Within HSE, RbOH in Cmc2_1 is found to have an optical dielectric constant of 2.41, a refractive index of 1.55, an optical anisotropy Δn of 0.006, a sub-bandgap reflectance of 0.047 and an αel of 3.59 Å³ per formula unit.

Within HSE, Ga2CrMoO6 in C2/c is found to have an optical dielectric constant of 4.20, a refractive index of 2.05, an optical anisotropy Δn of 0.135, a sub-bandgap reflectance of 0.118 and an αel of 13.9 Å³ per formula unit.

NaDySe2 in R-3m was studied in HSE, where its optical dielectric constant equals 5.37, its refractive index equals 2.32, its optical anisotropy Δn equals 0.273, its sub-bandgap reflectance equals 0.158 and its αel equals 14.2 Å³ per formula unit.

Within r²SCAN, half-Heusler TiPdSn in F-43m is found to have an optical dielectric constant of 21.7, a phonon contribution to the static permittivity of 5.59, a refractive index of 4.66, an optical anisotropy Δn of 0.000, a sub-bandgap reflectance of 0.418 and an αel of 12.2 Å³ per formula unit.